First-principles data

ZnGa$_{2}$Te$_{2}$Se$_{2}$ in No. 1 by r2SCAN+rVV10 and r2SCAN (remark: signs depend on the cell's orientation) => piezoelectric strain coefficient d$_{21}$ -0.3 pC/N, piezoelectric strain coefficient d$_{22}$ 0.5 pC/N, piezoelectric strain coefficient d$_{23}$ 0.0 pC/N, piezoelectric strain coefficient d$_{24}$ -0.9 pC/N, piezoelectric strain coefficient d$_{25}$ -1.3 pC/N, piezoelectric strain coefficient d$_{26}$ 0.6 pC/N
8H-ZnS by r²SCAN (remark: signs depend on the cell's orientation) => piezoelectric strain coefficient d$_{15}$ -2.7 pC/N, piezoelectric strain coefficient d$_{31}$ -0.9 pC/N, piezoelectric strain coefficient d$_{33}$ 1.6 pC/N
Mg2PN3 in Cmc21 by r²SCAN (remark: signs depend on the cell's orientation) => piezoelectric strain coefficient d$_{15}$ 2.3 pC/N, piezoelectric strain coefficient d$_{24}$ 0.4 pC/N, piezoelectric strain coefficient d$_{31}$ 6.1 pC/N, piezoelectric strain coefficient d$_{32}$ 8.5 pC/N, piezoelectric strain coefficient d$_{33}$ -20.0 pC/N
CaMn2(P2O7)2 in P1 by r2SCAN+U and HSE06 (remark: signs depend on the cell's orientation) => piezoelectric strain coefficient d$_{11}$ -0.3 pC/N, piezoelectric strain coefficient d$_{12}$ 1.1 pC/N, piezoelectric strain coefficient d$_{13}$ 0.2 pC/N, piezoelectric strain coefficient d$_{14}$ 2.2 pC/N, piezoelectric strain coefficient d$_{15}$ 1.6 pC/N, piezoelectric strain coefficient d$_{16}$ -3.2 pC/N
BiAs$_{2}$S$_{4}$ in No. 1 by r2SCAN+rVV10 and r2SCAN (remark: signs depend on the cell's orientation) => piezoelectric strain coefficient d$_{31}$ 19.4 pC/N, piezoelectric strain coefficient d$_{32}$ 1.1 pC/N, piezoelectric strain coefficient d$_{33}$ -45.5 pC/N, piezoelectric strain coefficient d$_{34}$ -30.0 pC/N, piezoelectric strain coefficient d$_{35}$ 24.5 pC/N, piezoelectric strain coefficient d$_{36}$ 45.0 pC/N
Sr$_{2}$Zn$_{2}$O$_{2}$TeSe in No. 156 by r²SCAN (remark: signs depend on the cell's orientation) => piezoelectric strain coefficient d$_{15}$ -13.9 pC/N, piezoelectric strain coefficient d$_{22}$ 1.0 pC/N, piezoelectric strain coefficient d$_{31}$ -2.6 pC/N, piezoelectric strain coefficient d$_{33}$ 3.1 pC/N
MnP2S6 in C2 by r2SCAN+rVV10 and HSE06 (remark: signs depend on the cell's orientation) => piezoelectric strain coefficient d$_{14}$ -1.2 pC/N, piezoelectric strain coefficient d$_{16}$ -3.9 pC/N, piezoelectric strain coefficient d$_{21}$ -1.9 pC/N, piezoelectric strain coefficient d$_{22}$ 2.0 pC/N, piezoelectric strain coefficient d$_{23}$ -0.6 pC/N, piezoelectric strain coefficient d$_{25}$ -2.7 pC/N
Ba$_{3}$B$_{2}$N$_{4}$ in No. 19 by r²SCAN (remark: signs depend on the cell's orientation) => piezoelectric strain coefficient d$_{14}$ -6.0 pC/N, piezoelectric strain coefficient d$_{25}$ -6.5 pC/N, piezoelectric strain coefficient d$_{36}$ -9.4 pC/N
BaLaZnNbO$_{6}$ in No. 1 by r²SCAN (remark: signs depend on the cell's orientation) => piezoelectric strain coefficient d$_{21}$ -4.2 pC/N, piezoelectric strain coefficient d$_{22}$ 9.4 pC/N, piezoelectric strain coefficient d$_{23}$ 0.1 pC/N, piezoelectric strain coefficient d$_{24}$ -9.2 pC/N, piezoelectric strain coefficient d$_{25}$ -1.3 pC/N, piezoelectric strain coefficient d$_{26}$ -2.5 pC/N
lead zirconium titanium oxide (Pb$_{4}$Zr$_{3}$TiO$_{12}$) in No. 8 by r²SCAN (remark: signs depend on the cell's orientation) => piezoelectric strain coefficient d$_{11}$ 43.9 pC/N, piezoelectric strain coefficient d$_{12}$ 15.8 pC/N, piezoelectric strain coefficient d$_{13}$ -51.8 pC/N, piezoelectric strain coefficient d$_{15}$ 15.0 pC/N, piezoelectric strain coefficient d$_{24}$ -75.9 pC/N, piezoelectric strain coefficient d$_{26}$ 152 pC/N
Na3BiO3 in I-43m by r²SCAN (remark: signs depend on the cell's orientation) => piezoelectric strain coefficient d$_{14}$ -0.6 pC/N
magnesium nickel fluoride (MgNiF$_{4}$) in No. 109 by r2SCAN+U and HSE06 (remark: signs depend on the cell's orientation) => piezoelectric strain coefficient d$_{15}$ 0.2 pC/N, piezoelectric strain coefficient d$_{31}$ -0.1 pC/N, piezoelectric strain coefficient d$_{33}$ 0.0 pC/N
silver cadmium gallium selenide (AgCd$_{2}$GaSe$_{4}$) in No. 121 by r2SCAN+rVV10 and r2SCAN (remark: signs depend on the cell's orientation) => piezoelectric strain coefficient d$_{14}$ -11.6 pC/N, piezoelectric strain coefficient d$_{36}$ -5.5 pC/N
yttrium manganese tin oxide (Y$_{2}$MnSnO$_{6}$) in No. 146 by r2SCAN+U and HSE06 (remark: signs depend on the cell's orientation) => piezoelectric strain coefficient d$_{11}$ -0.4 pC/N, piezoelectric strain coefficient d$_{14}$ 2.2 pC/N, piezoelectric strain coefficient d$_{15}$ 4.7 pC/N, piezoelectric strain coefficient d$_{22}$ 0.4 pC/N, piezoelectric strain coefficient d$_{31}$ -0.5 pC/N, piezoelectric strain coefficient d$_{33}$ 10.4 pC/N
CdSiAsP in Cc by r²SCAN (remark: signs depend on the cell's orientation) => piezoelectric strain coefficient d$_{11}$ -0.9 pC/N, piezoelectric strain coefficient d$_{12}$ 0.1 pC/N, piezoelectric strain coefficient d$_{13}$ 0.7 pC/N, piezoelectric strain coefficient d$_{15}$ -3.1 pC/N, piezoelectric strain coefficient d$_{24}$ 3.2 pC/N, piezoelectric strain coefficient d$_{26}$ 0.4 pC/N
Ba2Ag2SeSF2 in P4mm by r²SCAN (remark: signs depend on the cell's orientation) => piezoelectric strain coefficient d$_{15}$ 2.6 pC/N, piezoelectric strain coefficient d$_{31}$ 0.6 pC/N, piezoelectric strain coefficient d$_{33}$ -0.8 pC/N